Simulation summary

With HISS, we obtain for a (010) slab of Rb4NiO4 (C2/m, No. 12) (6.3 Å film) (remark: doubtful: this k-mesh is coarse for a metal) an ionization potential of 2.61 eV.
Calculations on a (001) slab of Pb2SO4F2 (C2/c, No. 15) (4.1 Å film) with r²SCAN yield an ionization potential of 6.69 eV.
With HLE17, we obtain for a (11-20) slab of NaF3 (R-3m, No. 166) (3.7 Å film) an ionization potential of 11.02 eV.
Calculations on a (010) slab of AgCd2GaSe4 (Cm, No. 8) (10.4 Å film) with HSE yield an ionization potential of 6.02 eV.
Calculations on a (110) slab of CsKAgSb (Ama2, No. 40) (10.2 Å film) with HSE yield an ionization potential of 2.32 eV.
Calculations on a (001) slab of K2NiF4 (potassium tetrafluoronickelate(II)) (I4/mmm, No. 139) (6.5 Å film) with r²SCAN (remark: not the ground state) yield an ionization potential of 4.36 eV.
Calculations on the (11-20) surface of In4PSb3 (R3m) (11.2 Å film) with r²SCAN+D3(BJ) yield an ionization potential of 4.87 eV.
With r²SCAN, we obtain for a (11-20) slab of La2LuScO6 (P-6m2, No. 187) (3.8 Å film) an ionization potential of 5.16 eV.
Calculations on a (11-20) slab of ordered SnS0.2Te0.8 (R-3m, No. 166) (4.4 Å film) with r²SCAN yield an ionization potential of 4.75 eV.
With GGA-PBEsol, we obtain for a (0001) slab of BiF3 (bismuth trifluoride) (P-3c1, No. 165) (3.6 Å film) an ionization potential of 8.19 eV.
With PBEsol+D3(BJ), we obtain for the (11-20) surface of CdAlAsSe (R3m) (4.1 Å film) an ionization potential of 5.78 eV.
With GGA-PBEsol, we obtain for the (11-20) surface of SnGe4S2Te3 (R3m) (6.1 Å film) an ionization potential of 4.70 eV.
Calculations on a sheet of Mo2SSe2Te with GGA-PBEsol (remark: doubtful) yield an ionization potential of 5.38 eV.
With GGA-PBEsol, we obtain for a (11-20)-cut slab of Sr2BiI (about 10 Å thick (on the ordered crystal's own axes), with P for the outermost Bi) an ionization potential of 3.36 eV.
With HISS+SOC, we obtain for the (110) surface of RbAg3Te2 (C2/m) (4.3 Å film) an ionization potential of 4.99 eV.
Calculations on a (100) slab of ordered InP0.5Sb0.5 (C2, No. 5) (4.4 Å film) with r²SCAN+D3(BJ)-ATM+SOC yield an ionization potential of 5.27 eV.
With HSEsol, we obtain for a (100) slab of Ba2CdBi2 (Cmc2_1, No. 36) (7.5 Å film) an ionization potential of 3.82 eV.
Calculations on the (11-20) surface of Ga3AlPSb3 (P3m1) (4.2 Å film) with r²SCAN yield an ionization potential of 5.48 eV.
With HISS+SOC, we obtain for a (11-20) slab of ZnPbF6 (R-3, No. 148) (13.1 Å film) an ionization potential of 11.57 eV.
Calculations on the (100) surface of Ba2MgAsSb (Cmc21) (7.1 Å film) with HSE yield an ionization potential of 3.76 eV.
Calculations on a (001) slab of Sr3Si2As4 (C2/c, No. 15) (9.3 Å film) with mBEEF yield an ionization potential of 4.42 eV.
With DFT-LDA, we obtain for a (11-20) slab of AlBAs2 (R3m, No. 160) (7.3 Å film) an ionization potential of 5.36 eV.
With GGA-PBEsol, we obtain for an I substitutional on Br in a sheet of C3NH5Br (16.7% I) (remark: doubtful) an ionization potential of 6.52 eV.
Calculations on a 2D sheet of ordered W0.5Mo0.5S1.5Se0.5 (P2/m, No. 10) (1 layer) with r²SCAN+D3(BJ) (remark: doubtful) yield an ionization potential of 5.67 eV.